DFT results

orthorhombic Ag<sub>2</sub>AlBS<sub>4</sub> (P222<sub>1</sub>) was studied in r2SCAN meta-GGA, where its mass density equals 4.25 g/cm3, its energy relative to competing phases equals 41 meV/atom and its atomisation energy per atom equals 4.02 eV/atom.
Within r²SCAN+rVV10, orthorhombic Al<sub>6</sub>GeNa (Cmcm) is found to have a total magnetic moment per atom of 0.00 Bohr magnetons per atom.
Within r2SCAN meta-GGA, orthorhombic B<sub>2</sub>OsPrRe (Fdd2) is found to have an average volume per atom of 15.4 Å^3/atom.
Within r2SCAN meta-GGA, hexagonal NaO<sub>2</sub>Rh (P6<sub>3</sub>mc) is found to have a formation enthalpy of -1.31 eV/atom.